DFT results

According to mBEEF, Ru2PtNiAl4 (Pmm2) has a density of states within about 0.4 eV of the Fermi level of 0.255 states/eV per atom.
At the r2SCAN+SOC level, the neutral point defect Nb_Ta (site 1 of 3) in Ta5NbMo6 (Immm) (24-atom supercell) shows a density of states within about 0.4 eV of the Fermi level of 0.725 states/eV per atom.
At the DFT-PBEsol level, the neutral point defect Hf_Mn in MgMnHfSe4 (Imma) (28-site supercell, all Δμ = 0 relative to the elemental phases) shows a formation energy of -1.82 eV.
According to AM05, Sr3Au4Al2 (C2/m) has a density of states within about 0.4 eV of the Fermi level of 0.535 states/eV per atom.
At the DFT-PBEsol level, the (110) surface of RhCo2Ni2Al5 (P4/mmm) (6.1 Å film) shows a density of states within about 0.2 eV of the Fermi level of 0.624 states/eV per atom and a largest spin moment on one atom of 0.202 μB.
At the DFT-HSE06 level, a (11-20)-oriented surface of Al5PAsSb3 (R3m) (t_film = 6.3 Å) shows a surface energy of 0.67 J/m2.
According to r2SCAN+rVV10, Al8P3As2Sb3 (Cm) has a theoretical widest gap near the Fermi level of 0.751 eV and a theoretical gap between filled and empty levels of 0.751 eV.
At the BLYP level, the point defect Sn_Sb in Nb2CSb (R-3m) (1-in-13 replacement) (remark: doubtful: it includes the strain energy of another functional's geometry) shows a substitution energy of 0.15 eV.
At the DFT (LDA) level, the point defect Mo_Hf in HfPdCuGa (F-43m) (1-in-8 replacement) (remark: doubtful: it includes the strain energy of another functional's geometry) shows a substitution energy of 2.20 eV.
According to DFT-r2SCAN, ZnAl3 (C2/m) has a density of states within about 0.4 eV of the Fermi level of 0.350 states/eV per atom.
According to DFT-PBEsol, Zr3Ga3Al (C2/m) has a lowest optical phonon at the zone centre (negative if imaginary) of 73.63 cm⁻¹.
At the DFT-PBEsol level, a neutral Pb vacancy (site 2 of 3) in Pb3CdSnS5 (Cm) (30-atom cell, from the pure elements) shows a formation energy of 1.41 eV.
According to DFT (LDA), a neutral U-on-Fe antisite (site 2 of 2) in UFe8Al4 (C2/m) (26-atom supercell) (remark: doubtful) has a density of states within about 0.4 eV of the Fermi level of 1.098 states/eV per atom, a spin polarisation near the Fermi level of -24.77 %, a net spin moment of the cell of 16.18 μB and a largest spin moment on one atom of 1.951 μB.
According to optB88-vdW, S substituting for C (next to 3 Nb, 1 Ta and 2 Ti) in TiNb4TaC6 (P1) (1 in 18) has a density of states within about 0.4 eV of the Fermi level of 0.344 states/eV per atom.
At the DFT-PBEsol level, a neutral La vacancy in La2Ni4AlP3 (P-4m2) (30-atom cell) shows a density of states within about 0.4 eV of the Fermi level of 0.609 states/eV per atom.
At the rVV10 level, Nb substituting for Ag (5-fold site) in Ag6SiSO8 (I41/amd) (1 in 12) (remark: doubtful) shows a net spin moment of the cell of 0.473 μB and a largest spin moment on one atom of 0.501 μB.
According to DFT-HSE06, the (001) surface of AuBi (Fddd) (11.6 Å film) (remark: doubtful: it includes the strain energy of another functional's geometry) has a surface energy of 0.31 J/m2.
According to DFT-HSE06, the neutral point defect V_La (next to 6 Se) in La4SSe5 (Immm) (30-atom supercell) (remark: doubtful) has a net spin moment of the cell of 0.000 μB and a largest spin moment on one atom of 0.000 μB.
At the PET-MAD-S 1.6 (machine-learned potential) level, Ag4TaVP2O12 (Cm) shows a volume of 12.7 Å³/atom.
At the r2SCAN+D3(BJ) level, the point defect As_Ge (site 4 of 4) in Ge4C (P-1) (1-in-24 replacement) shows a substitution energy of 0.25 eV.
At the DFT-r2SCAN level, a neutral Si vacancy (site 3 of 3) in Sn3Ge2Si3 (P3m1) (32-atom cell, from the pure elements) shows a formation energy of -0.13 eV.
At the HISS level, a (001)-oriented surface of BaHfSe3 (Cmcm) (t_film = 13.0 Å) shows an electron affinity of 3.49 eV.
According to MACE-MPA-0 (machine-learned potential), ZnTa2O6 (P4_2/mnm) has a formation energy of -2.71 eV/atom.
At the DFT-r2SCAN level, the neutral point defect O_i in Y5Ni2Te (Fmmm) (32-atom supercell) shows a largest shift of a host atom of 0.216 Å.
According to DFT-HSE06, a (11-20)-oriented surface of Pb2SeTe (R3m) (t_film = 6.5 Å) has an ionization energy of 4.93 eV.
According to r2SCAN0, Sn3Si3N8 (C2) has a theoretical widest gap near the Fermi level of 3.811 eV and a theoretical gap between filled and empty levels of 3.811 eV.
According to SOGGA, the (001) surface of BiAlO3 (Pcca) (9.8 Å film) (remark: doubtful: it includes the strain energy of another functional's geometry) has a surface energy of 1.56 J/m2.
At the DFT-r2SCAN level, a (100)-oriented surface of ThCr2Si2-type SrCo2Si2 (t_film = 5.8 Å) shows a density of states within about 0.2 eV of the Fermi level of 0.595 states/eV per atom.
According to BEEF-vdW, the neutral point defect V_Y (next to 3 Ge) in Y8AuGe5 (I-4) (28-atom supercell) has a density of states within about 0.4 eV of the Fermi level of 0.592 states/eV per atom.
According to DFT-HSE06, a (100)-oriented surface of NiAg2Al4 (I4mm) (t_film = 5.7 Å) (remark: doubtful: it includes the strain energy of another functional's geometry) has a surface energy of 0.92 J/m2.
According to PBEsol+D3(BJ), the (10-10) surface of CdHgS2 (R-3m) (7.1 Å film) has an electron affinity of 4.76 eV.
At the HSE03 level, a (001)-oriented surface of Nb2W (I4/mmm) (t_film = 9.7 Å) shows a theoretical band gap of 0.00 eV.